When the (110) surface plane of GeSi9Ta2W3 (#107) is calculated with r²SCAN+rVV10, the specific surface energy is 2.6 J/m2. We ran HSE06 with spin-orbit coupling where it matters, over all directions on AsOYZn (#166) and found that its average electron effective mass is 0.39 m_e. In experiments on AgI (P63mc), the density is 5.68 g/cm³ (iodyrite). When beta-AgI (#186) is calculated with optB86b-vdW, the theoretical density is 5.59 g/cc and the energy above the convex hull of competing phases is 18 meV/atom. We ran r²SCAN on HgK (#2) and found that its bulk modulus B is 11 GPa. We ran r²SCAN+rVV10 on orthorhombic As2Si and found that its magnetization M is 0.0 μ_B/atom. We ran r²SCAN on Cs3Cu5O4 (#12) and found that its ΔE_f is -0.8 eV atom⁻¹. We ran r²SCAN on PrNi4B (P6/mmm) and found that its bulk modulus B is 161 GPa. We ran r²SCAN on Cu2SiTe4Tl2 (#72) and found that its magnetization M is 0.0 μ_B/atom. When GeNi2 (#189) is calculated with r²SCAN, harmonic, the lowest zone-centre optical mode frequency calculated with r2SCAN (negative if imaginary) is 105 1/cm, the largest vibrational wavenumber at the Brillouin-zone centre (r2SCAN, LO shift omitted) is 292 1/cm, the lowest cell-doubling phonon frequency (r2SCAN, negative if imaginary) is 66 1/cm, the r²SCAN minimum phonon frequency (negative if imaginary, otherwise set to 0) is 0 1/cm, the max. phonon freq. (r2SCAN) is 311 1/cm and the r²SCAN mean phonon frequency is 183 1/cm. When Ag3Cu5O4 (#12) (temperature: 600, bands: hse06, carriers: electrons, doping: 19) is calculated with AMSET without the carriers' screening of phonons (r²SCAN's bands fitted to HSE06's, with spin-orbit coupling), the n-type Seebeck coefficient S (10¹⁹ cm⁻³, 600 K, AMSET) is -426 μV/K, the (S²σ)_max (n-type, T = 600 K, AMSET) is 7.3 μW/(cm K²), the maximum n-type power factor along the best axis at 600 K (AMSET) is 9.9 μW/(cm K²), the n-type power factor anisotropy at 600 K (AMSET, best-axis peak over worst-axis value at the same doping) is 2.3 and the zT_max (n-type, 600 K, assumed κ_lat) is 0.36. We ran r²SCAN on Cu2O3 (Fdd2) and found that its mean atomic volume is 10 Å³ per atom. We ran HSE on BBaF2GaO3 (#176) (temperature: 300) and found that its BTE-calculated κ_latt in the direction of easiest heat flow at 300 K (DFT-HSE06) is 1.66 W/m·K, its directionally averaged lattice thermal conductivity κ_L of the isotopically pure crystal at 300 K from the HSE06 phonon BTE is 1.62 W/m·K, its four-phonon scattering fraction for heat-carrying phonons at 300 K (BTE, HSE06) is 16.0 %, its mean free path above which phonons carry half of the heat at 300 K (Boltzmann transport, HSE06) is 9.1 nm, its κ_lat (a axis, 300 K, HSE06 BTE) is 1.66 W/m·K and its lattice thermal conductivity κ_b at 300 K from HSE06 BTE calculations is 1.66 W/m·K.